DFT results

* a-SiO2 with an OH site density of 4.1 sites/nm², reaction O-[C6H15Si]* + MoCl5 → O-MoCl4* + [C6H15Si]Cl at a full inhibitor layer of (tert-butyl)(dimethylamino)dimethylsilane (bound by SiMe2(tBu)(NMe2) + H* → SiC6H15* + C2H7N; 2.1 per nm²), 1.45 nm² periodic slab model: rev-vdW-DF2//r²SCAN+rVV10 (remark: not checked against measurements; a higher saddle may lie on the way; one patch of a glass that a learned potential made; the slab has a lower form) apparent barrier (transition state vs. separated reactants) 2.49 eV, activation barrier relative to the adsorbed state 3.14 eV
* substitutional N at the O site in low-density amorphous InGaZnO4 (ρ = 5.53 g/cm³), parent site O, CN = 4: Ga 1.90 Å, In 2.25 Å, In 2.25 Å, In 2.32 Å, Fermi level: CBM, references: ½N2, ½O2: r2SCAN (remark: a learned potential made the glass; not checked against measurements, and a related check on crystals missed; a single hole may be bound too weakly; one site in one model) energy required to form the defect in charge state 0 4.77 eV
* Ru [P6_3/mmc], (0001) cleavage with Mg replacing Ru atoms at the fracture plane, magnesium sheet concentration 3.95/nm², equivalent to 1 in every 4 primitive planar cells, neutral supercell, split at an interlayer distance of 2.13 Å: PBEsol on rescaled r²SCAN geometries (remark: the same calculation in r2SCAN missed its lab check) segregation energy per Mg atom from the bulk to the relaxed fracture surface (negative for an embrittler) -1.66 eV, relative change in relaxed work of separation with respect to the pure crystal -17.3 %
* HfO2 [P2_1/c], monoclinic baddeleyite, a < b < c, β = 100°, under uniaxial compressive stress along [010]: RPBE compressive load per unit instantaneous area at 0.8% axial shortening 2.02 GPa, compressive load per unit instantaneous area at 2% axial shortening 4.98 GPa, compressive load per unit instantaneous area at 4% axial shortening 10.0 GPa, compressive load per unit instantaneous area at 5% axial shortening 12.5 GPa, compressive load per unit instantaneous area at 6% axial shortening 15.1 GPa, compressive load per unit instantaneous area at 7% axial shortening 17.1 GPa
* 2×1-reconstructed Si(100) slab with both atoms of every dimer singly H-terminated, O atom (in C2H5O; bonded to C, and to Si of the surface) of reacted MeCHO (turned into C2H5O (with H from the slab, on Si)), adsorbed at an areal density of 0.85/nm²: r²SCAN ΔSCF on r²SCAN+rVV10 geometries (remark: not checked against measurements; other products may be lower) core-level O 1s binding-energy shift (relative to O bonded to C in gaseous MeCHO) -2.22 eV, initial-state part of the O 1s shift (relative to O bonded to C in gaseous MeCHO) 0.27 eV, final-state (screening) part of the O 1s shift (relative to O bonded to C in gaseous MeCHO) -2.49 eV